First-principles data

A silver-for-iridium substitution (Ag<sub>Ir</sub>) (next to 8 Cu, 2 Ir and 2 Pt) in Ir<sub>3</sub>PtCu<sub>4</sub> (C2/m) (Ag doping level: 16.7%) was studied in GGA-PBEsol, where its N(E) within ~0.4 eV of E<sub>F</sub> equals 0.904 states/eV per atom.
Within HISS, HfZr<sub>2</sub>TiC<sub>2</sub>N<sub>2</sub> (C2/m) is found to have a N(E) within ~0.4 eV of E<sub>F</sub> of 0.242 states/eV per atom.
Within DFT-LDA, the neutral nitrogen interstitial (N<sub>i</sub>) in Sc<sub>3</sub>Ni<sub>7</sub>B<sub>2</sub> (C2/m) (simulation box of 36 atoms) is found to have a N(E) within ~0.4 eV of E<sub>F</sub> of 0.565 states/eV per atom.
Within GGA-PBEsol, a chlorine-for-selenium substitution (Cl<sub>Se</sub>) (site 2 of 2) in ordered ScSe<sub>0.75</sub>S<sub>0.25</sub> (Cmmm) (site fraction 1/12) is found to have a N(E) within ~0.4 eV of E<sub>F</sub> of 0.513 states/eV per atom.
Within AM05, a neutral vanadium vacancy (Vac<sub>V</sub>) in SrVNiAs<sub>2</sub> (I-4m2) (simulation box of 25 atoms) is found to have a N(E) within ~0.4 eV of E<sub>F</sub> of 0.612 states/eV per atom, a spin polarization near the Fermi level of 2.16 %, a net spin magnetization integrated over the cell of 0.279 μB and a largest local spin magnetic moment μ<sub>spin</sub> of 0.117 μB.
Within r2SCAN meta-GGA, substitutional barium (Ba<sub>Nb</sub>) in Nb (niobium) (Ba doping level: 12.5%) is found to have a N(E) within ~0.4 eV of E<sub>F</sub> of 1.181 states/eV per atom.
B substituting for C (next to 3 Hf and 3 Ta) in V2HfTa2C5 (R3m) (1 in 20) was studied in OFR2, where its N(E) within ~0.4 eV of E<sub>F</sub> equals 0.358 states/eV per atom.
Within optB86b-vdW, an arsenic-for-tin substitution (As<sub>Sn</sub>) (next to 4 Ag, 2 Cu and 8 Ni) in Ni<sub>8</sub>AgCu<sub>3</sub>Sn<sub>4</sub> (P4/mmm) (site fraction 1/8) is found to have a N(E) within ~0.4 eV of E<sub>F</sub> of 0.567 states/eV per atom.
Within GGA-PBEsol, a neutral gallium vacancy (V<sub>Ga</sub>) (4-fold site) in Ba<sub>2</sub>AuGa<sub>3</sub>Ge<sub>4</sub> (P-4m2) (simulation box of 30 atoms) is found to have a N(E) within ~0.4 eV of E<sub>F</sub> of 0.343 states/eV per atom.
Within HSE12s, Ni<sub>7</sub>Cu<sub>5</sub> (Pmm2) (remark: doubtful: the run may have ended in a false, metastable or unconverged electronic or spin state) is found to have a N(E) within ~0.4 eV of E<sub>F</sub> of 0.268 states/eV per atom, a spin polarization near the Fermi level of -8.24 % and a largest local spin magnetic moment μ<sub>spin</sub> of 1.007 μB.
A germanium-for-aluminum substitution (Ge<sub>Al</sub>) (site 1 of 3) in RuCu<sub>4</sub>Al<sub>10</sub> (I4/mmm) (site fraction 1/20) was studied in r2SCAN+SOC, where its N(E) within ~0.4 eV of E<sub>F</sub> equals 0.344 states/eV per atom.
Within r2SCAN meta-GGA, MgCdRh<sub>8</sub>Zn<sub>4</sub>Ge<sub>2</sub> (I4/mmm) is found to have a N(E) within ~0.4 eV of E<sub>F</sub> of 0.319 states/eV per atom and an alloy formation enthalpy from the P4/mmm parent compounds MgRh<sub>4</sub>Zn<sub>2</sub>Ge and CdRh<sub>4</sub>Zn<sub>2</sub>Ge of 2.030 meV/atom.
Within r2SCAN meta-GGA, BaSrGa<sub>6</sub>In<sub>2</sub> (P4mm) (remark: doubtful) is found to have a N(E) within ~0.4 eV of E<sub>F</sub> of 0.299 states/eV per atom.
Within r2SCAN meta-GGA, the neutral zinc self-interstitial (Zn<sub>i</sub>) in BaZn<sub>3</sub>Ga (I4mm) (simulation box of 25 atoms) is found to have a N(E) within ~0.4 eV of E<sub>F</sub> of 0.401 states/eV per atom.
Within r2SCAN meta-GGA, PdCoO<sub>2</sub> delafossite is found to have a N(E) within ~0.4 eV of E<sub>F</sub> of 0.189 states/eV per atom.
Within DFT-LDA, substitutional cadmium (Cd<sub>Bi</sub>) in rhombohedral bismuth (R-3m) (site fraction 1/32) (remark: doubtful: it relaxed to a cell whose proportions differ from the given one's by over 8%) is found to have a N(E) within ~0.4 eV of E<sub>F</sub> of 0.365 states/eV per atom.
Fe3Co2Ga (C2/m) was studied in GGA-PBEsol, where its N(E) within ~0.4 eV of E<sub>F</sub> equals 0.859 states/eV per atom, its spin polarization near the Fermi level equals -37.72 % and its largest local spin magnetic moment μ<sub>spin</sub> equals 2.431 μB.
A neutral chromium vacancy (Vac<sub>Cr</sub>) (next to 8 V) in V<sub>3</sub>Cr<sub>5</sub> (P4/mmm) (simulation box of 32 atoms) was studied in GGA-PBEsol, where its N(E) within ~0.4 eV of E<sub>F</sub> equals 0.786 states/eV per atom.
A gold-for-copper substitution (Au<sub>Cu</sub>) in Co<sub>2</sub>AgCu (I4/mmm) (site fraction 1/9) was studied in GGA-PBEsol, where its N(E) within ~0.4 eV of E<sub>F</sub> equals 1.144 states/eV per atom, its spin polarization near the Fermi level equals -73.66 %, its net spin magnetization integrated over the cell equals 30.7 μB and its largest local spin magnetic moment μ<sub>spin</sub> equals 1.740 μB.
Within r2SCAN meta-GGA, Zn substituting for Pd in ScPd2Cu (P4/mmm) (1 in 16) is found to have a N(E) within ~0.4 eV of E<sub>F</sub> of 0.456 states/eV per atom.
TaZn<sub>3</sub> (P6<sub>3</sub>/mmc) was studied in r2SCAN+rVV10, where its N(E) within ~0.4 eV of E<sub>F</sub> equals 0.306 states/eV per atom.
A neutral silicon vacancy (V<sub>Si</sub>) in YNi<sub>2</sub>SiP (I4mm) (simulation box of 25 atoms) was studied in r2SCAN meta-GGA, where its N(E) within ~0.4 eV of E<sub>F</sub> equals 0.542 states/eV per atom.
Within GGA-PBEsol, a boron-for-carbon substitution (B<sub>C</sub>) in titanium aluminum carbide 312 MAX phase (site fraction 1/16) is found to have a N(E) within ~0.4 eV of E<sub>F</sub> of 0.336 states/eV per atom.
A germanium-for-aluminum substitution (Ge<sub>Al</sub>) (site 1 of 5) in Ti<sub>3</sub>Ru<sub>8</sub>Al<sub>5</sub> (I4mm) (site fraction 1/10) was studied in r2SCAN+D3(BJ), where its N(E) within ~0.4 eV of E<sub>F</sub> equals 0.597 states/eV per atom.
LaIn3Bi2 (C2/c) was studied in HSE06 hybrid DFT, where its N(E) within ~0.4 eV of E<sub>F</sub> equals 0.454 states/eV per atom.
A fluorine-for-oxygen substitution (F<sub>O</sub>) in Zr<sub>5</sub>Pb<sub>3</sub>O (P6<sub>3</sub>/mcm) (site fraction 1/4) was studied in GGA-PBEsol, where its N(E) within ~0.4 eV of E<sub>F</sub> equals 0.575 states/eV per atom.
A neutral Xe interstitial in Hf3Cu2Zn3 (P-62m) (24-atom cell) was studied in HISS, where its N(E) within ~0.4 eV of E<sub>F</sub> equals 0.404 states/eV per atom.
A phosphorus-for-oxygen substitution (P<sub>O</sub>) in La<sub>5</sub>Sn<sub>3</sub>O (P6<sub>3</sub>/mcm) (site fraction 1/4) was studied in TM, where its N(E) within ~0.4 eV of E<sub>F</sub> equals 0.640 states/eV per atom.
Within N12, the neutral nitrogen interstitial (N<sub>i</sub>) in MgCu<sub>5</sub> (R32) (simulation box of 24 atoms) is found to have a N(E) within ~0.4 eV of E<sub>F</sub> of 0.294 states/eV per atom.
An arsenic-for-germanium substitution (As<sub>Ge</sub>) in CaAl<sub>3</sub>Ge (P1) (As doping level: 20%) was studied in r2SCAN meta-GGA (remark: doubtful), where its N(E) within ~0.4 eV of E<sub>F</sub> equals 0.386 states/eV per atom.
A gold-for-platinum substitution (Au<sub>Pt</sub>) in SrMgHfPt<sub>2</sub> (I-4m2) (site fraction 1/10) was studied in MVS, where its N(E) within ~0.4 eV of E<sub>F</sub> equals 0.610 states/eV per atom.
A sulfur-for-oxygen substitution (S<sub>O</sub>) (4-fold site) in NaBa<sub>2</sub>Ta<sub>3</sub>O<sub>9</sub> (P-3m1) (site fraction 1/18) was studied in DFT-LDA, where its N(E) within ~0.4 eV of E<sub>F</sub> equals 0.207 states/eV per atom.